First-principles data

SiH2(NHtBu)2 adsorbed on bare Si(100), with buckled dimers (p(2×2)) (coverage 0.42 per nm², reacted: split into SiC8H21N2 (on Si) and H (on Si), 1 Si-H bond opened) was studied in HSE06-D3//r²SCAN+rVV10 (remark: the same calculation in r2SCAN+rVV10 missed its lab check; other products may be lower), where its reactive chemisorption energy, gas-phase reference (negative = exothermic) equals -3.59 eV.

Al2Cl6 adsorbed on α-cristobalite SiO2(101) with 4.9 single silanols per nm² (coverage 0.61 per nm², reacted: split into 2 × AlCl3 (on O), 2 Al-Cl bonds opened) was studied in HSE06-D3//r²SCAN+rVV10 (remark: the same calculation in r2SCAN+rVV10 missed its lab check; other products may be lower), where its reactive chemisorption energy, gas-phase reference (negative = exothermic) equals -2.05 eV.